Computed values

- diamond cubic elemental silicon (Fd-3m, cubic), N-vacancy complex (N_{Si}–V_{Si}), charge 0, Cs symmetry, local vibrational mode: the highest of 2: DFT-r2SCAN fractional contribution of the defect's nitrogen atom to the kinetic energy of the mode 0.79, fraction of the mode's kinetic energy on a Si atom 1.84 Å from the defect's N atom (larger fraction of 2 such atoms) 0.09, lower of the kinetic energy distribution (KED) fractions for the 2 silicon atoms 1.84 Å from the defect's nitrogen 0.09, angle of the mode eigenvector to a ⟨110⟩ axis at the defect's nitrogen atom 0 °
- 4H-SiC (P63mc), B on C's site next to interstitial O, 4H polytype, charge +1, Cs symmetry, local vibrational mode: the 2nd highest of 4, an asymmetric Si-B-Si stretch: DFT-r2SCAN fractional contribution of the defect's boron atom to the kinetic energy of the mode 0.75, fraction of the mode's kinetic energy on a Si atom 1.89 Å from the defect's B atom (larger fraction of 2 such atoms) 0.11, lower of the kinetic energy distribution (KED) fractions for the 2 silicon atoms 1.89 Å from the defect's boron 0.11, tilt of the defect B atom's oscillation direction away from the c-axis 90 °
- alpha-gallium mononitride, Si substitutional on N (Si_{N}), charge 0, Cs but nearly C3v symmetry, local vibrational mode: the 3rd highest of 3, in a phonon gap: DFT-r2SCAN fractional contribution of the defect's silicon atom to the kinetic energy of the mode 0.55, squared amplitude of the normalized mass-weighted eigenvector on a Ga atom 2.26 Å from the defect Si 0.12, squared amplitude of the normalized mass-weighted eigenvector on a Ga atom 2.23 Å from the defect Si 0.09, squared amplitude of the normalized mass-weighted eigenvector on a Ga atom 2.21 Å from the defect Si 0.03, tilt of the defect Si atom's oscillation direction away from the c-axis 80 °
- α-quartz SiO2 (P3221), C on Si's site next to P on Si's site, charge +1, C1 symmetry, local vibrational mode: the 3rd highest of 4, mainly a stretch of O-P: DFT-r2SCAN normalized kinetic energy distribution (KED) weight in the mode for a neighboring O atom 1.46 Å away from the defect's P 0.48, fractional contribution of the defect's phosphorus atom to the kinetic energy of the mode 0.37, normalized kinetic energy distribution (KED) weight in the mode for a neighboring O atom 1.29 Å away from the defect's C 0.02, normalized kinetic energy distribution (KED) weight in the mode for a neighboring O atom 1.27 Å away from the defect's C 0.02, normalized kinetic energy distribution (KED) weight in the mode for a neighboring O atom 1.28 Å away from the defect's C 0.02, tilt of the defect P atom's oscillation direction away from the c-axis 70 °
- corundum (aluminium oxide), native O interstitial (O_{i}), charge -2, C2 symmetry, local vibrational mode: the 2nd highest of 2, mostly of atoms other than the defect's O: DFT-r2SCAN fractional contribution to the mode kinetic energy from an O atom in the neighbourhood of the defect 0.34, normalised kinetic energy distribution (KED) weight in the mode for a neighbouring O atom 2.19 Å away from the defect's O 0.31, normalised kinetic energy distribution (KED) weight in the mode for a neighbouring O atom 2.15 Å away from the defect's O 0.09, fractional contribution of the defect's oxygen atom to the kinetic energy of the mode 0.07